Relaxed structures from a DFT study of a regular Ge-O bond near the interface of GeO2 on Ge(001)

They can include metastable forms and reference structures, such as a clean host or a free molecule. Learned potentials proposed many of the starting structures, and made any amorphous part.

A reaction's end (Ge124H8O64), relaxed in r2SCAN:
196
Lattice="11.3532 0 0 0 11.3532 0 0.4811 -0.3806 28.5721" pbc="T T T"
O 1.324 0.912 0.003
O 5.003 4.821 0.096
H 4.366 9.276 0.063
O 5.779 0.544 0.592
O 3.167 2.792 0.817
O 8.587 8.198 0.775
H 11.161 5.384 0.994
Ge 7.213 1.34 1.309
Ge 2.033 7.426 1.272
Ge 9.763 9.454 1.29
Ge 1.993 1.614 1.472
Ge 4.283 4.005 1.497
Ge 10.196 4.327 1.528
Ge 3.875 9.149 1.488
Ge 7.462 7.084 1.652
Ge 0.202 8.384 2.645
Ge 8.608 11.161 2.643
Ge 2.945 5.612 2.731
Ge 3.081 11.152 2.73
Ge 0.192 2.72 2.761
Ge 5.925 2.771 2.821
Ge 5.747 8.326 2.855
Ge 8.76 5.571 3.019
Ge 10.081 1.229 4.087
Ge 4.518 1.233 4.165
Ge 1.567 4.171 4.19
Ge 1.537 9.848 4.152
Ge 7.202 9.828 4.17
Ge 7.277 4.14 4.309
Ge 4.405 6.874 4.267
Ge 10.235 7.023 4.258
Ge 3.039 2.696 5.529
Ge 8.721 2.657 5.6
Ge 2.975 8.386 5.579
Ge 8.695 8.426 5.566
Ge 0.127 11.223 5.589
Ge 5.827 5.513 5.704
Ge 0.217 5.555 5.68
Ge 5.876 11.225 5.663
Ge 1.589 1.3 6.963
Ge 10.121 4.106 7.027
Ge 7.288 6.992 7.004
Ge 4.419 9.789 7.014
Ge 10.086 9.81 7.043
Ge 7.306 1.274 7.064
Ge 4.415 4.067 7.063
Ge 1.625 6.967 7.074
Ge 0.202 2.696 8.434
Ge 8.685 5.546 8.408
Ge 0.163 8.371 8.447
Ge 5.862 8.385 8.436
Ge 2.995 11.227 8.395
Ge 5.862 2.676 8.465
Ge 3.03 5.525 8.481
Ge 8.7 11.215 8.494
Ge 7.284 4.136 9.838
Ge 1.608 9.795 9.827
Ge 4.41 1.26 9.852
Ge 10.152 1.28 9.876
Ge 1.599 4.098 9.891
Ge 4.475 6.95 9.871
Ge 10.088 6.943 9.861
Ge 7.263 9.791 9.897
Ge 8.726 2.743 11.238
Ge 3.046 8.398 11.246
Ge 5.802 -0.15 11.283
Ge 3.03 2.674 11.313
Ge 5.874 5.516 11.289
Ge 11.507 5.52 11.27
Ge 8.685 8.358 11.308
Ge 0.211 11.179 11.272
Ge 7.241 1.348 12.58
Ge 1.604 6.968 12.607
Ge 1.631 1.199 12.719
Ge 4.449 4.119 12.727
Ge 10.12 4.11 12.736
Ge 7.261 6.927 12.731
Ge 10.148 9.777 12.702
Ge 4.415 9.789 12.756
Ge 8.645 -0.074 13.932
Ge 11.56 2.617 14.084
Ge 5.896 2.696 14.13
Ge 2.974 5.568 14.054
Ge 0.267 8.336 14.113
Ge 5.814 8.332 14.148
Ge 8.71 5.553 14.161
Ge 3.014 -0.179 14.255
Ge 10.083 1.193 15.444
Ge 1.638 4.062 15.439
Ge 7.344 9.802 15.359
Ge 4.553 1.223 15.591
Ge 7.296 4.128 15.588
Ge 10.221 6.911 15.551
Ge 4.281 6.986 15.581
Ge 1.606 9.698 15.722
Ge 9.228 8.886 16.594
Ge 10.973 10.694 16.746
Ge 3.371 2.988 16.828
Ge 5.636 5.436 16.841
Ge 8.961 2.853 16.867
Ge 11.391 5.197 16.866
Ge 6.014 11.102 16.893
Ge 2.982 8.314 17.301
O 10.13 4.058 17.384
O 4.518 4.197 17.474
H 6.891 0.614 17.802
O 6.267 6.526 18.108
H 0.724 5.541 18.158
O 8.528 8.713 18.224
O 2.616 2.352 18.3
O 10.912 0.075 18.362
Ge 4.676 9.738 18.411
O 8.432 2.246 18.491
O 2.186 7.239 18.547
O 0.964 9.474 19.317
O 3.902 11.09 19.267
O 10.703 7.104 19.353
H 9.253 0.985 19.466
O 6.643 4.086 19.575
O 5.625 8.852 19.634
Ge 6.33 7.255 19.701
Ge 0.96 7.788 19.708
Ge 9.286 8.113 19.683
Ge 2.562 2.982 19.919
Ge 8.131 3.227 19.928
Ge 11.071 10.62 19.941
O 0.984 3.699 20.098
O 3.693 4.287 20.18
O 9.648 0.675 20.309
O 9.537 4.161 20.322
O 7.947 7.265 20.405
O 9.894 9.453 20.614
Ge 5.329 4.549 20.679
Ge 3.886 0.284 20.914
O 5.451 6.272 20.869
H 8.961 0.645 20.994
O 2.853 1.689 21.055
O 0.726 0.021 21.159
Ge 11.008 3.827 21.218
O 7.826 2.17 21.292
O 5.503 0.81 21.36
O 1.28 7.486 21.411
O 3.485 10.275 21.915
Ge 6.323 2.097 22.197
O 5.624 3.699 22.18
O 10.913 2.477 22.292
O 11.126 5.192 22.257
Ge 11.517 0.866 22.569
O 5.71 8.491 22.598
Ge 0.492 6.674 22.759
O 10.142 -0.029 23.152
Ge 4.434 9.569 23.192
O 10.47 7.488 23.537
O 3.453 2.801 23.709
O 7.718 6.461 23.689
O 1.402 0.885 23.798
O 6.781 1.727 23.821
Ge 6.146 7.25 23.786
O 1.757 6.302 23.914
H 3.861 3.62 24.013
O 4.707 6.214 23.98
O 3.253 8.694 24.134
O 5.019 10.896 24.168
O 7.931 10.523 24.492
Ge 9.265 6.72 24.584
Ge 3.224 7.006 24.574
Ge 6.541 0.214 24.66
Ge 2.119 2.22 24.666
Ge 9.567 -0.209 24.797
O 0.949 3.504 24.841
O 10.015 5.229 25.122
O 6.091 8.3 25.198
O 10.435 9.82 25.532
H 9.595 1.065 25.615
Ge 11.243 4.304 25.966
O 8.784 7.647 26.007
O 2.769 1.573 26.154
O 6.452 0.689 26.339
O 3.119 6.767 26.306
O 1.676 10.21 26.443
Ge 7.149 8.016 26.546
O 10.405 3 26.802
Ge 11.501 9.46 26.844
O 11.802 7.741 26.851
Ge 2.661 0.123 27.106
O 0.892 5.113 27.162
O 6.44 6.593 27.261
Ge 1.732 6.656 27.403
O 4.214 10.72 27.416
O 6.966 9.456 27.526
Ge 5.951 10.911 27.562
O 8.122 4.316 27.655
Ge 9.365 3.196 28.214
Ge 6.959 5.389 28.432
O 10.788 9.9 28.387
O 8.616 1.619 28.513

A reaction's end (Ge124H8O64), relaxed in r2SCAN:
196
Lattice="11.3532 0 0 0 11.3532 0 0.4811 -0.3806 28.5721" pbc="T T T"
O 4.999 4.836 0.099
H 4.366 9.278 0.059
O 5.775 0.556 0.595
O 3.17 2.801 0.815
O 8.584 8.206 0.778
H 11.158 5.388 0.986
Ge 7.212 1.346 1.312
Ge 2.033 7.426 1.274
Ge 9.763 9.46 1.294
Ge 1.991 1.624 1.462
Ge 4.285 4.013 1.5
Ge 10.195 4.332 1.528
Ge 3.876 9.152 1.484
Ge 7.463 7.09 1.657
Ge 0.204 8.388 2.646
Ge 8.609 11.167 2.646
Ge 2.947 5.616 2.736
Ge 3.079 11.158 2.72
Ge 0.194 2.726 2.761
Ge 5.927 2.778 2.823
Ge 5.747 8.333 2.856
Ge 8.762 5.577 3.022
Ge 10.084 1.234 4.088
Ge 4.517 1.236 4.161
Ge 1.569 4.174 4.193
Ge 7.204 9.832 4.172
Ge 1.541 9.854 4.15
Ge 7.281 4.145 4.312
Ge 4.409 6.879 4.27
Ge 10.238 7.027 4.261
Ge 3.042 2.7 5.531
Ge 8.726 2.662 5.602
Ge 2.979 8.392 5.581
Ge 8.698 8.43 5.569
Ge 0.131 11.228 5.59
Ge 5.831 5.518 5.707
Ge 0.221 5.559 5.682
Ge 5.877 11.231 5.662
Ge 1.595 1.303 6.965
Ge 10.126 4.109 7.031
Ge 7.293 6.995 7.008
Ge 4.424 9.792 7.016
Ge 10.092 9.813 7.045
Ge 7.31 1.278 7.065
Ge 4.42 4.07 7.065
Ge 1.631 6.97 7.076
Ge 0.208 2.699 8.437
Ge 8.691 5.548 8.412
Ge 0.169 8.374 8.449
Ge 5.869 8.389 8.44
Ge 3.001 11.23 8.398
Ge 5.868 2.679 8.467
Ge 3.036 5.528 8.484
Ge 8.705 11.218 8.496
Ge 7.292 4.136 9.842
Ge 1.616 9.796 9.829
Ge 4.418 1.262 9.855
Ge 10.159 1.281 9.879
Ge 1.606 4.101 9.895
Ge 10.095 6.946 9.864
Ge 4.483 6.952 9.875
Ge 7.27 9.794 9.901
Ge 8.733 2.741 11.244
Ge 5.81 -0.149 11.288
Ge 3.04 2.676 11.316
Ge 5.885 5.519 11.292
Ge 11.513 5.523 11.274
Ge 3.054 8.4 11.251
Ge 8.694 8.361 11.314
Ge 0.219 11.179 11.273
Ge 7.251 1.343 12.589
Ge 1.61 6.972 12.611
Ge 1.642 1.196 12.719
Ge 4.463 4.119 12.728
Ge 10.128 4.11 12.74
Ge 7.271 6.929 12.737
Ge 10.159 9.78 12.708
Ge 4.425 9.79 12.764
Ge 8.656 -0.078 13.945
Ge 2.985 5.568 14.048
Ge 11.569 2.612 14.08
Ge 5.909 2.695 14.135
Ge 0.279 8.344 14.123
Ge 8.721 5.555 14.168
Ge 5.824 8.333 14.156
Ge 3.022 -0.178 14.263
Ge 1.653 4.055 15.424
Ge 7.361 9.793 15.375
Ge 10.097 1.194 15.451
Ge 4.566 1.222 15.597
Ge 7.309 4.127 15.595
Ge 10.237 6.911 15.558
Ge 4.285 6.985 15.581
Ge 1.614 9.707 15.74
Ge 9.244 8.877 16.619
Ge 3.376 2.987 16.828
Ge 5.638 5.43 16.836
Ge 10.972 10.694 16.763
Ge 8.988 2.864 16.874
Ge 11.424 5.199 16.856
Ge 6.036 11.107 16.898
Ge 2.997 8.317 17.308
O 10.162 4.067 17.385
O 4.515 4.201 17.48
H 6.911 0.623 17.803
H 0.79 5.537 18.132
O 6.275 6.527 18.093
O 2.601 2.358 18.293
O 8.587 8.723 18.27
O 10.848 0.058 18.382
Ge 4.705 9.734 18.408
O 8.469 2.274 18.507
O 2.208 7.255 18.564
O 10.73 7.032 19.331
O 0.925 9.472 19.311
O 3.93 11.09 19.258
H 9.09 0.885 19.433
O 6.628 4.081 19.569
O 5.651 8.844 19.633
Ge 6.331 7.236 19.694
Ge 0.956 7.787 19.708
Ge 9.311 8.029 19.706
Ge 2.547 2.968 19.919
Ge 8.14 3.27 19.923
Ge 10.971 10.563 19.946
O 0.973 3.692 20.105
O 9.243 0.272 20.182
O 3.683 4.264 20.197
O 9.523 4.244 20.308
O 7.95 7.188 20.392
Ge 5.319 4.541 20.682
O 9.996 9.271 20.717
Ge 3.91 0.291 20.901
O 5.428 6.267 20.856
H 8.837 0.656 20.979
O 2.834 1.661 21.041
O 0.581 0.095 21.1
Ge 10.985 3.856 21.203
O 5.525 0.838 21.334
O 7.875 2.204 21.294
O 1.288 7.468 21.409
O 3.498 10.286 21.901
Ge 6.361 2.104 22.187
O 10.749 2.458 22.194
O 5.647 3.7 22.183
O 11.158 5.165 22.3
Ge 11.421 0.889 22.551
O 5.71 8.491 22.596
Ge 0.489 6.68 22.762
O 10.077 -0.02 23.171
Ge 4.435 9.573 23.184
O 10.454 7.484 23.528
O 1.346 0.918 23.736
O 3.411 2.82 23.674
O 7.705 6.461 23.694
O 6.814 1.712 23.807
Ge 6.133 7.251 23.789
O 1.74 6.325 23.938
H 3.838 3.618 24.007
O 4.691 6.219 23.977
O 3.247 8.707 24.124
O 5.016 10.909 24.151
O 7.912 10.502 24.547
Ge 2.081 2.224 24.63
Ge 9.252 6.729 24.586
Ge 3.216 7.022 24.578
Ge 6.534 0.216 24.665
Ge 9.548 -0.221 24.829
O 0.898 3.495 24.812
O 9.993 5.241 25.143
O 6.065 8.299 25.202
O 10.452 9.812 25.523
H 9.584 1.045 25.659
Ge 11.23 4.31 25.962
O 8.771 7.67 26
O 2.743 1.556 26.103
O 6.423 0.713 26.336
O 3.12 6.795 26.312
Ge 7.136 8.033 26.544
O 1.679 10.194 26.457
O 10.4 3.007 26.806
O 11.789 7.732 26.873
Ge 11.498 9.452 26.852
Ge 2.647 0.132 27.095
O 0.913 5.103 27.14
O 6.44 6.607 27.268
Ge 1.733 6.653 27.405
O 4.201 10.743 27.427
O 6.954 9.476 27.519
Ge 5.939 10.932 27.563
O 8.115 4.321 27.659
Ge 9.36 3.203 28.218
Ge 6.958 5.4 28.436
O 10.78 9.907 28.388
O 8.613 1.624 28.513
O 1.792 0.571 28.555

A reaction's end (Ge124H8O64), relaxed in r2SCAN:
196
Lattice="11.3532 0 0 0 11.3532 0 0.4811 -0.3806 28.5721" pbc="T T T"
O 4.99 4.836 0.105
H 4.338 9.284 0.056
O 5.787 0.564 0.575
O 3.151 2.824 0.815
O 8.567 8.221 0.779
H 11.131 5.426 1.013
Ge 7.207 1.36 1.313
Ge 2.028 7.429 1.286
Ge 9.754 9.464 1.303
Ge 1.963 1.645 1.439
Ge 4.27 4.024 1.509
Ge 10.171 4.357 1.533
Ge 3.855 9.166 1.484
Ge 7.441 7.107 1.656
Ge 8.595 11.179 2.646
Ge 2.934 5.626 2.749
Ge 0.184 8.389 2.65
Ge 3.042 11.175 2.707
Ge 0.17 2.744 2.753
Ge 5.905 2.783 2.824
Ge 5.724 8.35 2.856
Ge 8.73 5.593 3.026
Ge 10.057 1.258 4.085
Ge 1.508 9.874 4.145
Ge 4.477 1.254 4.157
Ge 1.537 4.193 4.194
Ge 7.175 9.855 4.17
Ge 7.243 4.165 4.313
Ge 4.383 6.904 4.276
Ge 10.204 7.044 4.266
Ge 3.006 2.72 5.534
Ge 8.69 2.685 5.596
Ge 2.944 8.417 5.577
Ge 8.662 8.453 5.57
Ge 0.096 11.25 5.587
Ge 5.797 5.54 5.711
Ge 0.184 5.579 5.686
Ge 5.839 11.252 5.658
Ge 1.55 1.329 6.966
Ge 10.077 4.137 7.028
Ge 7.253 7.023 7.011
Ge 4.381 9.819 7.014
Ge 10.05 9.844 7.045
Ge 7.269 1.307 7.058
Ge 4.378 4.099 7.068
Ge 1.589 7.002 7.074
Ge 2.955 -0.098 8.395
Ge 0.155 2.73 8.431
Ge 8.645 5.579 8.416
Ge 5.819 8.414 8.438
Ge 11.478 8.406 8.449
Ge 8.659 -0.102 8.495
Ge 5.829 2.71 8.464
Ge 2.99 5.561 8.485
Ge 4.368 1.297 9.842
Ge 7.235 4.176 9.849
Ge 1.565 9.832 9.835
Ge 10.104 1.323 9.88
Ge 1.543 4.141 9.884
Ge 4.429 6.988 9.883
Ge 10.05 6.979 9.864
Ge 7.214 9.828 9.891
Ge 8.682 2.789 11.249
Ge 5.747 -0.119 11.276
Ge 11.524 -0.124 11.273
Ge 2.976 2.716 11.285
Ge 5.819 5.552 11.307
Ge 11.464 5.563 11.285
Ge 2.992 8.431 11.263
Ge 8.636 8.395 11.297
Ge 7.172 1.391 12.564
Ge 1.554 7.008 12.644
Ge 1.599 1.258 12.716
Ge 4.351 4.161 12.723
Ge 7.225 6.966 12.731
Ge 10.093 9.826 12.678
Ge 10.076 4.16 12.754
Ge 4.356 9.835 12.767
Ge 8.602 -0.016 13.897
Ge 5.786 2.724 14.092
Ge 11.548 2.681 14.09
Ge 2.9 5.591 14.115
Ge 5.761 8.371 14.136
Ge 11.551 8.404 14.114
Ge 8.664 5.605 14.183
Ge 2.961 -0.116 14.276
Ge 7.291 9.859 15.309
Ge 10.047 1.262 15.392
Ge 7.175 4.154 15.507
Ge 4.509 1.264 15.634
Ge 1.567 4.098 15.552
Ge 4.248 7.026 15.599
Ge 10.2 6.969 15.574
Ge 1.527 9.775 15.73
Ge 9.13 8.916 16.567
Ge 8.859 2.912 16.732
Ge 10.831 10.728 16.715
Ge 3.37 3.049 16.918
Ge 5.627 5.482 16.862
Ge 6.007 11.127 16.895
Ge 11.258 5.219 16.951
O 9.665 4.445 17.081
Ge 2.935 8.382 17.265
O 4.495 4.278 17.538
O 11.498 2.445 17.739
H 6.89 0.618 17.813
H 1.064 2.364 18.061
H 11.035 1.717 18.19
O 6.366 6.449 18.166
O 8.422 8.838 18.209
O 8.524 2.163 18.316
O 10.687 0.002 18.406
H 0.423 5.436 18.354
Ge 4.688 9.711 18.386
O 2.68 2.436 18.46
O 2.084 7.349 18.524
O 10.685 7.428 19.317
O 3.958 11.074 19.26
O 6.827 3.945 19.57
O 5.516 8.746 19.642
Ge 6.363 7.22 19.739
Ge 9.216 8.34 19.68
O 1.132 9.655 19.654
Ge 8.32 3.033 19.806
Ge 0.975 7.914 19.768
Ge 11.094 10.673 19.959
Ge 2.724 2.968 20.136
O 9.751 3.975 20.116
O 3.937 4.186 20.329
O 7.97 7.414 20.446
O 1.224 3.761 20.503
O 9.766 9.726 20.613
Ge 5.6 4.42 20.746
Ge 4.035 0.212 20.92
O 11.575 0.646 20.95
O 5.675 6.148 20.958
O 2.946 1.558 21.127
O 8.116 1.92 21.138
O 5.675 0.69 21.304
Ge 11.03 3.87 21.299
O 1.278 7.514 21.445
O 3.549 10.215 21.898
Ge 6.651 1.897 22.098
O 10.915 5.381 22.12
O 5.965 3.511 22.196
O 10.736 2.694 22.545
Ge 11.298 1.049 22.633
O 5.726 8.407 22.581
Ge 0.458 6.702 22.779
O 10.108 -0.049 23.225
Ge 4.463 9.488 23.187
O 3.423 2.868 23.625
O 10.484 7.545 23.603
O 1.345 0.955 23.675
O 7.06 1.498 23.729
O 7.741 6.416 23.706
Ge 6.153 7.171 23.776
O 1.743 6.241 23.879
H 3.939 3.565 24.048
O 4.708 6.137 23.968
O 3.26 8.621 24.11
O 5.068 10.831 24.133
Ge 6.61 0.084 24.642
Ge 2.124 2.226 24.594
Ge 9.274 6.724 24.608
Ge 3.219 6.931 24.552
O 7.968 10.333 24.617
Ge 9.57 -0.301 24.878
O 0.975 3.508 24.87
O 10.066 5.243 25.111
O 6.065 8.239 25.178
O 10.518 9.758 25.541
H 9.557 0.96 25.716
O 2.821 1.51 26.026
Ge 11.253 4.295 25.984
O 8.769 7.629 26.034
O 6.458 0.665 26.286
O 3.112 6.698 26.284
Ge 7.124 8.01 26.536
O 1.725 10.166 26.479
O 10.384 3.001 26.798
O 0.471 7.706 26.901
Ge 11.548 9.426 26.885
Ge 2.673 0.137 27.079
O 0.895 5.081 27.2
O 6.41 6.6 27.271
Ge 1.757 6.614 27.424
O 4.22 10.757 27.441
O 6.935 9.45 27.511
Ge 5.958 10.929 27.548
O 8.107 4.334 27.651
Ge 9.353 3.219 28.214
Ge 6.945 5.403 28.439
O 10.812 9.901 28.405
O 1.787 0.63 28.504
O 8.609 1.641 28.518

A reaction's end (Ge124H8O64), relaxed in r2SCAN:
196
Lattice="11.3532 0 0 0 11.3532 0 0.4811 -0.3806 28.5721" pbc="T T T"
O 5.026 4.845 0.104
H 4.395 9.277 0.062
O 5.797 0.586 0.589
O 3.182 2.831 0.817
O 8.592 8.232 0.788
H 11.171 5.425 1.013
Ge 7.227 1.374 1.316
Ge 2.05 7.443 1.278
Ge 9.775 9.48 1.301
Ge 1.995 1.655 1.448
Ge 4.301 4.035 1.506
Ge 10.208 4.36 1.533
Ge 3.892 9.171 1.483
Ge 7.474 7.114 1.667
Ge 0.218 8.409 2.647
Ge 8.624 11.194 2.648
Ge 2.965 5.64 2.742
Ge 3.086 11.183 2.704
Ge 0.208 2.755 2.764
Ge 5.939 2.8 2.829
Ge 5.759 8.359 2.865
Ge 8.773 5.601 3.029
Ge 10.097 1.264 4.088
Ge 1.553 9.883 4.144
Ge 4.522 1.261 4.158
Ge 1.583 4.202 4.197
Ge 7.218 9.863 4.177
Ge 7.29 4.173 4.317
Ge 4.421 6.907 4.276
Ge 10.25 7.055 4.265
Ge 3.055 2.728 5.535
Ge 8.738 2.692 5.602
Ge 2.99 8.425 5.579
Ge 8.713 8.462 5.575
Ge 0.145 11.258 5.587
Ge 5.843 5.548 5.711
Ge 0.235 5.591 5.686
Ge 5.886 11.262 5.663
Ge 1.604 1.333 6.966
Ge 10.136 4.142 7.03
Ge 7.305 7.026 7.01
Ge 4.434 9.822 7.016
Ge 10.108 9.851 7.049
Ge 7.321 1.314 7.064
Ge 4.431 4.102 7.07
Ge 1.643 7.007 7.078
Ge 3.012 -0.092 8.396
Ge 0.218 2.735 8.434
Ge 8.701 5.58 8.413
Ge 5.879 8.421 8.439
Ge 8.719 -0.093 8.496
Ge 5.884 2.717 8.472
Ge 3.05 5.567 8.485
Ge 0.185 8.413 8.455
Ge 4.43 1.295 9.847
Ge 1.635 9.832 9.842
Ge 10.167 1.33 9.885
Ge 1.613 4.141 9.888
Ge 7.303 4.177 9.854
Ge 4.497 6.988 9.882
Ge 10.101 6.986 9.858
Ge 7.282 9.832 9.89
Ge 0.23 -0.128 11.27
Ge 5.824 -0.115 11.278
Ge 3.054 2.719 11.295
Ge 8.743 2.79 11.264
Ge 5.901 5.564 11.309
Ge 11.52 5.568 11.265
Ge 3.079 8.436 11.267
Ge 8.697 8.401 11.305
Ge 7.255 1.371 12.588
Ge 1.619 7.003 12.607
Ge 1.66 1.253 12.701
Ge 4.472 4.147 12.723
Ge 10.162 9.82 12.689
Ge 10.133 4.185 12.753
Ge 7.282 6.99 12.757
Ge 4.468 9.825 12.778
Ge 8.655 -0.058 13.938
Ge 2.989 5.59 14.04
Ge 5.912 2.723 14.133
Ge 11.584 2.673 14.056
Ge 0.275 8.387 14.095
Ge 3.054 -0.122 14.229
Ge 8.735 5.645 14.203
Ge 5.862 8.387 14.221
Ge 10.094 1.259 15.383
Ge 1.648 4.099 15.435
Ge 7.42 9.855 15.463
Ge 4.574 1.247 15.61
Ge 7.292 4.184 15.573
Ge 4.265 7.003 15.584
Ge 10.254 7.034 15.605
Ge 1.622 9.772 15.655
Ge 9.008 2.941 16.794
Ge 3.345 2.986 16.839
Ge 5.593 5.423 16.841
Ge 9.319 9.006 16.779
Ge 11.102 10.881 16.757
Ge 11.436 5.283 16.857
Ge 6.038 -0.202 16.952
O 10.152 4.158 17.337
Ge 2.955 8.382 17.262
O 4.465 4.206 17.506
H 6.852 0.686 17.89
O 6.254 6.473 18.11
O 11.558 0.568 18.172
H 1.149 0.795 18.185
H 0.787 5.593 18.153
O 2.568 2.297 18.296
O 8.542 8.573 18.316
O 8.536 2.257 18.385
Ge 4.697 9.702 18.394
O 2.092 7.466 18.591
H 9.341 0.739 18.942
O 9.279 -0.192 19.216
O 0.512 9.578 19.284
O 3.815 10.983 19.257
O 6.631 3.948 19.527
O 10.659 7.027 19.453
O 5.555 8.759 19.644
Ge 6.245 7.154 19.719
Ge 0.824 7.909 19.735
Ge 9.199 7.968 19.823
Ge 8.158 3.132 19.858
Ge 2.504 2.867 19.953
O 0.943 3.612 20.136
Ge 10.62 10.531 20.136
O 3.696 4.094 20.242
O 9.492 4.164 20.276
O 7.841 7.093 20.456
Ge 5.348 4.396 20.67
O 5.357 6.129 20.84
Ge 3.872 0.202 20.897
O 9.747 9.203 20.943
O 2.709 1.499 21.015
O 11.549 0.243 21.133
O 7.939 1.983 21.151
Ge 10.948 3.896 21.208
O 5.492 0.754 21.258
O 1.234 7.694 21.437
O 3.465 10.205 21.907
Ge 6.462 1.94 22.091
O 5.752 3.548 22.148
O 11.09 5.354 22.099
O 10.749 2.656 22.401
O 5.691 8.413 22.588
Ge 11.221 1.004 22.663
Ge 0.477 6.771 22.739
Ge 4.419 9.497 23.18
O 9.892 0.132 23.331
O 3.356 2.749 23.567
O 10.467 7.53 23.584
O 6.894 1.554 23.719
O 7.72 6.439 23.717
O 1.226 0.916 23.759
O 1.746 6.29 23.85
Ge 6.134 7.198 23.802
H 3.877 3.481 23.919
O 4.699 6.153 23.983
O 3.244 8.643 24.143
O 5.003 10.846 24.125
Ge 2.063 2.199 24.599
Ge 9.264 6.736 24.605
Ge 3.21 6.949 24.56
Ge 6.522 0.132 24.655
O 7.878 10.379 24.69
O 0.973 3.539 24.852
Ge 9.476 -0.255 24.983
O 10.028 5.245 25.12
O 6.042 8.259 25.202
O 10.514 9.804 25.514
H 9.452 0.928 25.923
O 2.782 1.521 26.041
Ge 11.244 4.312 25.971
O 8.77 7.672 26.018
O 6.366 0.721 26.297
O 3.098 6.702 26.289
Ge 7.129 8.049 26.541
O 1.72 10.165 26.5
O 10.398 3.006 26.793
O 11.805 7.721 26.887
Ge 11.527 9.441 26.867
Ge 2.655 0.147 27.096
O 0.875 5.101 27.194
O 6.439 6.636 27.296
Ge 1.739 6.632 27.42
O 6.941 9.495 27.511
O 4.198 10.771 27.491
Ge 5.938 10.959 27.564
O 8.143 4.362 27.658
Ge 9.378 3.231 28.215
Ge 6.975 5.423 28.446
O 10.79 9.917 28.388
O 1.782 0.647 28.527
O 8.619 1.658 28.515
